When a (11-20) slab of V3PO7 (about 8 Å thick, orientation given in the ordered crystal's axes, with manganese in place of the outermost vanadium) is calculated with r2SCAN, the largest spin moment on one atom is 4.452 μB.